We ran HSE06 on r2SCAN+rVV10 geometries on a bilayer of H-WSeTe (Se-W-Te from the bottom) in AbA CaC stacking (sites lettered from the bottom, anions in capitals) (remark: not checked against measurements) and found that its E_VBM(K) − E_vac (top side) is -4.169 eV, its projected weight of the highest-energy valence band state on layer 1 from the bottom is 99 %, its projected weight of the highest-energy valence band state on layer 2 from the bottom is 1 %, its EC(K) − E_vac,top is -3.104 eV, its wavefunction weight on layer 1 from the bottom at the conduction band edge Ec is 0.00 % and its wavefunction weight on layer 2 from the bottom at the conduction band edge Ec is 100 %.
When AbC AcB-stacked SnSSe on PtSe2, with SnSSe ordered Se-Sn-S from the bottom (sites lettered from the bottom, anions in capitals, strained to a common lattice) is calculated with rev-vdW-DF2 with spin-orbit coupling (remark: not checked against measurements; rough, as the gap is nearly or fully closed), the E_VBM relative to the top-surface vacuum level, at k = Γ + 0.34(K − Γ) is -5.781 eV, the projected weight of the highest-energy valence band state on layer 1 from the bottom is 85 %, the projected weight of the highest-energy valence band state on layer 2 from the bottom is 15 %, the E_CBM(M) − E_vac (top side) is -5.665 eV, the wavefunction weight on layer 1 from the bottom at the conduction band edge Ec is 4 % and the wavefunction weight on layer 2 from the bottom at the conduction band edge Ec is 96 %.
When a bilayer of ZrSSe (Se-Zr-S from the bottom) on ZrS2 in AbC BaC stacking (sites lettered from the bottom, anions in capitals, strained to a common lattice) is calculated with rev-vdW-DF2 (remark: not checked against measurements), the valence band edge referenced to the upper vacuum level is -5.949 eV and the conduction-band minimum (CBM) measured from the upper-surface vacuum level is -5.507 eV.
When a parallel bilayer of CdI2-type ZnBr2 on GaSe in AbbA CaB stacking (sites lettered from the bottom, anions in capitals, strained to a common lattice) is calculated with DFT-LDA (remark: not checked against measurements), the valence band edge referenced to the upper vacuum level is -5.863 eV and the conduction-band minimum (CBM) measured from the upper-surface vacuum level is -3.830 eV.
We ran optB86b-vdW on an antiparallel bilayer of boron phosphide in Ab Ba stacking (sites lettered from the bottom, anions in capitals) (remark: not checked against measurements) and found that its valence band edge referenced to the upper vacuum level is -5.268 eV and its conduction-band minimum (CBM) measured from the upper-surface vacuum level is -4.365 eV.
We ran rev-vdW-DF2 on an AbC BcA-stacked parallel CdCl2-on-SnSe2 heterobilayer (sites lettered from the bottom, anions in capitals, strained to a common lattice) (remark: not checked against measurements) and found that its valence band edge referenced to the upper vacuum level is -6.099 eV and its conduction-band minimum (CBM) measured from the upper-surface vacuum level is -5.423 eV.
We ran rev-vdW-DF2 with spin-orbit coupling on the GaSe/Al2Se3 heterobilayer with polar α-In2Se3-type Al2Se3 (1×1 on 1×1 cells, the polar layer strained to fit, the polar layer's dipole away from GaSe, which lies on its sixfold side) (remark: not checked against measurements) and found that its E_VBM relative to the top-surface vacuum level, at k = Γ + 0.21(K − Γ) is -5.865 eV, its projected weight of the highest-energy valence band state on layer 1 from the bottom is 11 %, its projected weight of the highest-energy valence band state on layer 2 from the bottom is 89 %, its E_CBM(M) − E_vac (top side) is -4.977 eV, its wavefunction weight on layer 1 from the bottom at the conduction band edge Ec is 97 % and its wavefunction weight on layer 2 from the bottom at the conduction band edge Ec is 3 %.
When a bilayer of GaSe-type GaInS2 (S-In-Ga-S from the bottom) on SnS2 in AbC BaaB stacking (sites lettered from the bottom, anions in capitals, strained to a common lattice) is calculated with HSE06 on r2SCAN+rVV10 geometries (remark: not checked against measurements), the E_VBM relative to the top-surface vacuum level, at k = Γ + 0.28(K − Γ) is -6.627 eV, the projected weight of the highest-energy valence band state on layer 1 from the bottom is 14 %, the projected weight of the highest-energy valence band state on layer 2 from the bottom is 86 %, the E_CBM(M) − E_vac (top side) is -4.579 eV, the wavefunction weight on layer 1 from the bottom at the conduction band edge Ec is 98 % and the wavefunction weight on layer 2 from the bottom at the conduction band edge Ec is 2 %.
We ran rev-vdW-DF2 on a vertically stacked bilayer of ZrSSe over ZrSe2 (ZrSSe ordered Se-Zr-S from below) in AbC AbC stacking (sites lettered from the bottom, anions in capitals, strained to a common lattice) (remark: not checked against measurements) and found that its valence band edge referenced to the upper vacuum level is -5.645 eV and its conduction-band minimum (CBM) measured from the upper-surface vacuum level is -5.356 eV.
When an α-In2Se3-type monolayer of Ga2SSe2 (Se-Ga-S-Ga-Se from the bottom) (relaxed from a polar start, fourfold metal below and sixfold above) is calculated with DFT (r2SCAN) (remark: not checked against measurements; another form is lower than the polar one), the valence band edge referenced to the upper vacuum level is -6.605 eV and the conduction-band minimum (CBM) measured from the upper-surface vacuum level is -4.781 eV.
When an antiparallel bilayer of MoGe2N4 in AbBcBbA CbBaBbC stacking (sites lettered from the bottom, anions in capitals) is calculated with DFT-LDA (remark: not checked against measurements), the valence band edge referenced to the upper vacuum level is -5.627 eV and the conduction-band minimum (CBM) measured from the upper-surface vacuum level is -4.705 eV.
When a bilayer of WSiGeN4 (N-Ge-N-W-N-Si-N from the bottom) on WSi2N4 in AbBcBbA CaAbAaC stacking (sites lettered from the bottom, anions in capitals, strained to a common lattice) is calculated with HSE06 on r2SCAN+rVV10 geometries (remark: not checked against measurements), the VBM at Γ relative to the vacuum level above is -4.982 eV, the projected weight of the highest-energy valence band state on layer 1 from the bottom is 98 %, the projected weight of the highest-energy valence band state on layer 2 from the bottom is 2 %, the EC(K) − E_vac,top is -2.976 eV, the wavefunction weight on layer 1 from the bottom at the conduction band edge Ec is 0.00 % and the wavefunction weight on layer 2 from the bottom at the conduction band edge Ec is 100 %.
When a bilayer of α-In2Se3-type Al2Se3 (fourfold side down) in AbBcA CbBaC stacking (sites lettered from the bottom, anions in capitals) is calculated with rev-vdW-DF2 with spin-orbit coupling (remark: not checked against measurements; rough, as the gap is nearly or fully closed), the VBM at Γ relative to the vacuum level above is -6.568 eV, the projected weight of the highest-energy valence band state on layer 1 from the bottom is 0.00 %, the projected weight of the highest-energy valence band state on layer 2 from the bottom is 100 %, the E_CBM(M) − E_vac (top side) is -6.513 eV, the wavefunction weight on layer 1 from the bottom at the conduction band edge Ec is 99 % and the wavefunction weight on layer 2 from the bottom at the conduction band edge Ec is 1 %.
We ran r2SCAN+rVV10 on a 5-layer stack of MoSe2 in AbA BcB CaC BcB CaC stacking (sites lettered from the bottom, anions in capitals) (remark: not checked against measurements) and found that its VBM at Γ relative to the vacuum level above is -5.253 eV, its projected weight of the highest-energy valence band state on layer 1 from the bottom is 3 %, its projected weight of the highest-energy valence band state on layer 2 from the bottom is 21 %, its projected weight of the highest-energy valence band state on layer 3 from the bottom is 42 %, its projected weight of the highest-energy valence band state on layer 4 from the bottom is 27 % and its projected weight of the highest-energy valence band state on layer 5 from the bottom is 6 %.
When a bilayer of SnSSe (S-Sn-Se from the bottom) in AbC AcB stacking (sites lettered from the bottom, anions in capitals) is calculated with optB86b-vdW (remark: not checked against measurements), the valence band edge referenced to the upper vacuum level is -5.889 eV and the conduction-band minimum (CBM) measured from the upper-surface vacuum level is -5.303 eV.
We ran rev-vdW-DF2 with spin-orbit coupling on the AbbA CbbC-stacked GaSe-type Ga2SeTe bilayer, upper layer Te-Ga-Ga-Se and lower layer Se-Ga-Ga-Te from the bottom (sites lettered from the bottom, anions in capitals) (remark: not checked against measurements) and found that its VBM at Γ relative to the vacuum level above is -5.334 eV, its projected weight of the highest-energy valence band state on layer 1 from the bottom is 50 %, its projected weight of the highest-energy valence band state on layer 2 from the bottom is 50 %, its conduction band edge at Γ with respect to the vacuum level above the slab is -4.616 eV, its wavefunction weight on layer 1 from the bottom at the conduction band edge Ec is 50 % and its wavefunction weight on layer 2 from the bottom at the conduction band edge Ec is 50 %.
When SnSiSSe in SnS-type monolayer form, Si and Se up, Sn and S down (relaxed from a polar start) is calculated with HSE06 on r2SCAN+rVV10 geometries (remark: not checked against measurements; another form is lower than the polar one), the E_VBM − E_vac,above at k = 0.82·ΓX is -5.588 eV and the conduction band minimum relative to the vacuum above (at 0.12 of the way from Y to S) is -4.167 eV.
We ran optB86b-vdW on monolayer MgBr2 on monolayer HfSe2 in antiparallel AbC BaC stacking (sites lettered from the bottom, anions in capitals, strained to a common lattice) (remark: not checked against measurements) and found that its valence band edge referenced to the upper vacuum level is -5.625 eV and its conduction-band minimum (CBM) measured from the upper-surface vacuum level is -5.025 eV.
We ran DFT-LDA on a bilayer of PtSSe (S-Pt-Se from the bottom) on PtSSe (Se-Pt-S from the bottom) in AcB CaB stacking (sites lettered from the bottom, anions in capitals) (remark: not checked against measurements) and found that its valence band edge referenced to the upper vacuum level is -5.105 eV and its conduction-band minimum (CBM) measured from the upper-surface vacuum level is -4.588 eV.
When a bilayer of GaSe-type Ga2SSe (Se-Ga-Ga-S from the bottom) on GaSe-type Ga2SSe (S-Ga-Ga-Se from the bottom) in AbbA BccB stacking (sites lettered from the bottom, anions in capitals) is calculated with rev-vdW-DF2 (remark: not checked against measurements), the valence band edge referenced to the upper vacuum level is -6.036 eV and the conduction-band minimum (CBM) measured from the upper-surface vacuum level is -4.419 eV.
When a bilayer of GaSe-type Ga2SSe (S-Ga-Ga-Se from the bottom) on SnS2 in AbC BaaB stacking (sites lettered from the bottom, anions in capitals, strained to a common lattice) is calculated with HSE06 on r2SCAN+rVV10 geometries (remark: not checked against measurements), the E_VBM relative to the top-surface vacuum level, at k = Γ + 0.24(K − Γ) is -6.381 eV, the projected weight of the highest-energy valence band state on layer 1 from the bottom is 7 %, the projected weight of the highest-energy valence band state on layer 2 from the bottom is 93 %, the E_CBM(M) − E_vac (top side) is -4.771 eV, the wavefunction weight on layer 1 from the bottom at the conduction band edge Ec is 99 % and the wavefunction weight on layer 2 from the bottom at the conduction band edge Ec is 1 %.
We ran DFT-LDA on a two-dimensional NbOBr2 monolayer with the NbOI2-type lattice (at +2% strain along the metal-oxygen chain axis with the other axis held, relaxed from a polar start) (remark: not checked against measurements) and found that its valence band edge referenced to the upper vacuum level is -5.833 eV and its conduction-band minimum (CBM) measured from the upper-surface vacuum level is -5.003 eV.
We ran rev-vdW-DF2 on a bilayer of MoSiGeN4 (N-Si-N-Mo-N-Ge-N from the bottom) on WSi2N4 in AbBcBbA BaAcAaB stacking (sites lettered from the bottom, anions in capitals, strained to a common lattice) (remark: not checked against measurements) and found that its valence band edge referenced to the upper vacuum level is -5.833 eV and its conduction-band minimum (CBM) measured from the upper-surface vacuum level is -4.522 eV.
When a GaSe multilayer of 4 layers with stacking sequence AbbA, CaaC, AbbA, BaaB (sites lettered from the bottom, anions in capitals) is calculated with rev-vdW-DF2 with spin-orbit coupling (remark: not checked against measurements), the E_VBM relative to the top-surface vacuum level, at k = Γ + 0.11(K − Γ) is -5.414 eV, the projected weight of the highest-energy valence band state on layer 1 from the bottom is 15 %, the projected weight of the highest-energy valence band state on layer 2 from the bottom is 35 %, the projected weight of the highest-energy valence band state on layer 3 from the bottom is 35 %, the projected weight of the highest-energy valence band state on layer 4 from the bottom is 14 % and the conduction band edge at Γ with respect to the vacuum level above the slab is -4.404 eV.
We ran r2SCAN+rVV10 on a parallel bilayer of CdI2-type ZnBr2 on ZrS2 in AbC BcA stacking (sites lettered from the bottom, anions in capitals, strained to a common lattice) (remark: not checked against measurements) and found that its VBM at Γ relative to the vacuum level above is -6.785 eV, its projected weight of the highest-energy valence band state on layer 1 from the bottom is 100 %, its projected weight of the highest-energy valence band state on layer 2 from the bottom is 0.00 %, its E_CBM(M) − E_vac (top side) is -5.208 eV, its wavefunction weight on layer 1 from the bottom at the conduction band edge Ec is 100 % and its wavefunction weight on layer 2 from the bottom at the conduction band edge Ec is 0.00 %.
We ran optB86b-vdW on a bilayer of H-MoSeTe (Se-Mo-Te from the bottom) on H-MoSeTe (Te-Mo-Se from the bottom) in AbA CbC stacking (sites lettered from the bottom, anions in capitals) (remark: not checked against measurements) and found that its valence band edge referenced to the upper vacuum level is -4.339 eV and its conduction-band minimum (CBM) measured from the upper-surface vacuum level is -3.699 eV.
We ran HSE06 on r2SCAN+rVV10 geometries on α-In2Se3-like monolayer In2O3 (relaxed from a polar start, fourfold metal below and sixfold above) (remark: not checked against measurements; the polar form has no barrier to reversal; another form is lower than the polar one) and found that its VBM at Γ relative to the vacuum level above is -9.085 eV and its conduction band edge at Γ with respect to the vacuum level above the slab is -7.714 eV.